DFT results

compound, case, theory, remark, result
am-InGaZnO₄, "H atom (neighbours In at 1.84 Å (which has 4 O), In at 2.00 Å (4 O); nearest O at 2.65 and 2.74 Å) at an O vacancy holding one H (charge +1; as H on metal; the missing O was bonded to 2 In and 1 Zn; nearest metals In at 2.0 Å, In at 2.2 Å, Zn at 2.6 Å, Ga at 3.4 Å and Ga at 3.6 Å)", r²SCAN, "such values missed their lab check, which had only other elements; a learned potential made the glass; includes a lasting rearrangement of the glass", NQCC C_Q for ²H 0.043 MHz; asymmetry ηQ of the quadrupole coupling tensor 0.65
bond-switch-generated a-SiO₂ of normal density, "one NH3 molecule, min.-energy site, 1 cell, d(center–nearest atom) = 2.11 Å in pristine glass, min. contact d(N···Si) = 1.90 Å", PBE0-D3(BJ) on r²SCAN+rVV10 geometries, not checked against measurements; the glass is a bond-switching model, "solution energy (relative to the free gas, negative if bound) -0.97 eV"
Ru(0001) with no preadsorbed species, "band of the rock of CH2 bonded to C and S (mixed with the rock of CH3 bonded to C; one mode per cell) at the reacting site after the step EtSH → SEt* + H* (EtSH dissociates at a bond to H), 1.0 nm² supercell", r²SCAN+rVV10, such values missed their lab check in r2SCAN+rVV10; the product may have lower forms, harmonic frequency 760 cm^-1; harmonic frequency ω of the deuterated analog (D for H) 564 cm^-1
gas-phase reaction Ni(CO)2 → Ni(CO) + CO, -, a collision-limit estimate on PBE0-D3(BJ), not checked against measurements, log10 of the upper limit to the high-pressure-limit rate constant (s⁻¹) at 200 °C -4.1; log10 of the upper limit to the high-pressure-limit rate constant (s⁻¹) at 300 °C -0.5; log10 of the upper limit to the high-pressure-limit rate constant (s⁻¹) at 400 °C 2.1
gas-phase reaction Rh(MeCp)(chd) → Rh(chd) + MeCp, "chd: 1,3-cyclohexadiene", RPBE//PBE0-D3(BJ), not checked against measurements; a structure keeps a stray imaginary mode, molar enthalpy of reaction at 298 K 363.2 kJ/mol
N on S's site beside N on S's site in the same plane in free-standing monolayer 2H-WS2, -, dielectric-dependent range-separated hybrid r²SCAN, a charge is only barely stable, "stable charge state, max. 1 e; minimum stable defect charge q_min -2 e"
bare (111)-oriented rhodium surface, "C atom (in C6H14NSi; bonded to 3 H and C; one of 4 alike) of reacted SiH3(NiPr2) (split into C6H14NSi (on Rh) and 3 × H (on Rh)), surface coverage 1.01 nm⁻²", PBEsol ΔSCF on r²SCAN+rVV10 geometries, "its lab check passed, but had no case like this; other products may be lower; the hole is probably overscreened in this small cell; a charge-transfer final state, so the main line may lie higher", Fermi-referenced C 1s XPS binding energy calibrated to a single measured peak 284.53 eV
a-TiO₂ with an OH site density of 4.1 sites/nm², "3-hexyne adsorbed, 1.46 nm² surface unit cell", r²SCAN+rVV10, not checked against measurements; one patch of a glass that a learned potential made, molecular adsorption energy (negative if bound) -0.94 eV